Simulation summary

At the r2SCAN meta-GGA level, a neutral Ni interstitial in HfNiGe [F-43m] (24-atom cell) shows a largest host-atom relaxation distance of 0.074 Å.
According to r2SCAN meta-GGA, a neutral Li interstitial in MgS [F-43m] (54-atom cell) has a largest host-atom relaxation distance of 0.117 Å.
According to r2SCAN meta-GGA, a neutral Ti-on-Al antisite in Ti2TaRu4Al [R3m] (32-atom cell) has a largest host-atom relaxation distance of 0.039 Å.
At the r2SCAN meta-GGA level, a neutral Si interstitial in CoNi3Si8 [Cmmm] (24-atom cell) shows a largest host-atom relaxation distance of 0.269 Å.
According to r2SCAN meta-GGA, a neutral Li interstitial in TlNiGaF6 [P312] (27-atom cell) has a largest host-atom relaxation distance of 0.221 Å.
At the r2SCAN meta-GGA level, Sn_i^× in Sn4Bi2P [R-3m] (simulation box of 28 atoms) shows a largest host-atom relaxation distance of 0.916 Å.
According to r2SCAN meta-GGA, Ga_i^× in In2Ga2AlN5 [Cm] (simulation box of 30 atoms) has a largest host-atom relaxation distance of 0.976 Å.
At the r2SCAN meta-GGA level, Li_i^× in Ge2Si [P2_1] (simulation box of 24 atoms) shows a largest host-atom relaxation distance of 0.799 Å.